DFT results

r²SCAN with spin-orbit coupling, ΔSCF scaled to measurement gives triclinic Ba2Sc2(B2O5)(BO3)2 (P-1) (ion: Pb2+) a position of the A absorption band of Pb²⁺ of 4.92 eV and a Pb²⁺ photoluminescence (PL) energy of 3.37 eV.